DFT results

* AlRu$_7$ (space group Fm$\bar{3}$m, #225): r2SCAN+rVV10 DOS within ~0.2 eV of E$_F$ 1.111 states/eV per atom
* Sn$_2$ZrTiAs$_2$ (space group P4mm, #99), cell parameters taken from TiZrSn$_2$Sb$_2$: r2SCAN+D3(BJ)-ATM DOS within ~0.2 eV of E$_F$ 0.508 states/eV per atom
* GeSiC$_2$ (space group R3m, #160): PET-OMAD-S+D3(BJ) (machine-learned potential) volume 11.3 Å³/atom
* Al$_3$Cu$_5$ (space group Cmmm, #65): hybrid DFT (HSE06) (remark: doubtful: it includes the strain energy of another functional's geometry) ΔE$_f$ -0.22 eV/atom
* CoAuIn3 (space group P3m1), at 3 GPa: DFT (r2SCAN) ρλ along the c-axis 31.52 10⁻¹⁶ Ω m²
* AlSc$_2$YN$_4$ (space group R$\bar{3}$m, #166), at 3 gigapascals: DFT-PBEsol volume 11.1 Å³/atom
* BaSnF6 (barium hexafluorostannate) (space group R-3m): DFT (r2SCAN) calculated density 5.077 g/cc, average nearest-neighbour interatomic distance 2.074 Å, cell parameter a 7.518 Å, lattice parameter c 7.418 Å, average of the 6 shortest interatomic distances from the Sn site 1.972 Å
* Cu2CdGeS2Se2 (space group Fmm2): hybrid DFT (HSE06) theoretical E$_g$ 1.22 eV
* BaSb2B2O7 (space group R32): PET-OMAD-S (machine-learned potential) incompressibility 80 GPa
* Ga$_2$Al$_2$GeSb$_2$Te (space group C2, #5): DFT (LDA) volume 26.9 Å³/atom
* VTa2 (space group P-3m1): optB88-vdW volume 16.7 Å³/atom
* Ag3AuSn2 (space group P-3m1), on the lattice of Pd3AuSn2: DFT-PBEsol DOS within ~0.2 eV of E$_F$ 0.339 states/eV per atom, Drude plasma energy ħω_p averaged over directions 6.994 eV, intraband plasma energy for polarisation parallel to the basal plane 6.858 eV, free-carrier plasma energy in the c direction 7.258 eV, directionally averaged resistivity–mean free path product 10.25 10⁻¹⁶ Ω m², basal-plane ρλ 10.68 10⁻¹⁶ Ω m²